formula	system	method	remark	thermodynamic threshold energy at 0 K [eV]
electron-induced heterolysis AsO₂(OH) → AsO₂⁺ + OH⁻ in the gas phase	-	B2GP-PLYP-D3(BJ)//ωB97X-D3(BJ)	not checked against measurements	12.13
gas-phase electron-impact dissociative ionization e + NbCl₅(OH₂) → NbCl₄(OH₂)⁺ + Cl + 2e	-	B2GP-PLYP-D3(BJ)//ωB97X-D3(BJ)	not checked against measurements	10.31
the gas-phase dissociative electron attachment e⁻ + Zr(NH2)4 → Zr(NH2)3⁻ + NH2	-	ωB97M-V//ωB97X-D3(BJ)	not checked against measurements	4.19
gas-phase dissociative ionization e⁻ + InEt3 → InEt2⁺ + C2H5 + 2 e⁻	-	ωB97M-V//ωB97X-D3(BJ)	not checked against measurements	8.15
gas-phase dissociative ionization e⁻ + GaMe(SH) → Ga(SH) + CH3⁺ + 2 e⁻	-	ωB97M-V//ωB97X-D3(BJ)	not checked against measurements	10.85
the gas-phase ion-pair formation e⁻ + Mo(CO)2(PF3) → Mo(CO)(PF3)⁻ + CO⁺ + e⁻	-	r2SCAN-D4//ωB97X-D3(BJ)	not checked against measurements	15.13
gas-phase ion-pair formation e⁻ + In(allyl)3 → In(allyl)2⁺ + allyl⁻ + e⁻	-	ωB97M-V//ωB97X-D3(BJ)	not checked against measurements	7.40
the gas-phase dissociative ionization e⁻ + Ta(OMe)2 → Ta(OMe) + OCH3⁺ (rearranged) + 2 e⁻	-	r2SCAN-D4//ωB97X-D3(BJ)	not checked against measurements; a ground state's spin is unsure	12.98
gas-phase dissociative electron attachment e⁻ + SiMe3(acac) → SiMe2(acac)⁻ (rearranged) + CH3	acac: acetylacetonato	B2GP-PLYP-D3(BJ)//ωB97X-D3(BJ)	not checked against measurements	1.85
gas-phase ion-pair formation e⁻ + Mo(iPr)Cl5 → Mo(iPr)Cl4⁺ (rearranged) + Cl⁻ + e⁻	-	PBE0-D3(BJ)//ωB97X-D3(BJ)	not checked against measurements	5.45
Br⁻ + SiHBr₂⁺ ion-pair channel of gas-phase SiHBr₃ under electron impact	-	ωB97M-V//ωB97X-D3(BJ)	not checked against measurements	8.18
the gas-phase ion-pair formation e⁻ + V(NMe2) → V⁺ + NMe2⁻ + e⁻	-	B2GP-PLYP-D3(BJ)//ωB97X-D3(BJ)	not checked against measurements	9.02
gas-phase dissociative ionization e⁻ + SnMeCl → SnCl + CH3⁺ + 2 e⁻	-	B2GP-PLYP-D3(BJ)//ωB97X-D3(BJ)	not checked against measurements	12.10
dissociative electron attachment to gas-phase Bi(NH₂) giving Bi⁻ + NH₂	-	PBE0-D3(BJ)//ωB97X-D3(BJ)	not checked against measurements	0.92
gas-phase dissociative electron attachment e⁻ + Ti(C5Me5)(OMe)3 → Ti(OMe)3⁻ + C5Me5	-	r2SCAN-D4//ωB97X-D3(BJ)	not checked against measurements	3.01
gas-phase electron-impact dissociative ionization e + NiHF → NiF⁺ + H + 2e	-	CCSD(T)//ωB97X-D3(BJ)	not checked against measurements	12.01
gas-phase dissociative ionization e⁻ + AlEtCl2 → AlEtCl⁺ + Cl + 2 e⁻	-	r2SCAN-D4//ωB97X-D3(BJ)	not checked against measurements	11.98
the gas-phase ion-pair formation e⁻ + ZnPh2 → ZnPh⁺ + Ph⁻ + e⁻	-	r2SCAN-D4//ωB97X-D3(BJ)	not checked against measurements	9.63
EI fragmentation SnF₂(NH₂) + e⁻ → [NH₂]⁺ + SnF₂ + 2e⁻ (gas phase)	-	r2SCAN-D4//ωB97X-D3(BJ)	not checked against measurements	12.21
gas-phase electron-impact dissociative ionization e + OsO₂Cl → OsO₂⁺ + Cl + 2e	-	PBE0-D3(BJ)//ωB97X-D3(BJ)	not checked against measurements	14.09
the gas-phase dissociative ionization e⁻ + TiClBr3 → TiClBr2⁺ + Br + 2 e⁻	-	PBE0-D3(BJ)//ωB97X-D3(BJ)	not checked against measurements	11.93
the gas-phase dissociative electron attachment e⁻ + HfCl3(dmp) → HfCl2(dmp) + Cl⁻	dmp: 3-dimethylaminopropyl	B2GP-PLYP-D3(BJ)//ωB97X-D3(BJ)	not checked against measurements	1.91
dissociative electron attachment to gas-phase Rh(O)H yielding O⁻ and RhH	-	B2GP-PLYP-D3(BJ)//ωB97X-D3(BJ)	not checked against measurements	2.60
gas-phase electron-impact dissociative ionization HfH₃ + e⁻ → H⁺ + HfH₂ + 2e⁻	-	PBE0-D3(BJ)//ωB97X-D3(BJ)	not checked against measurements	16.75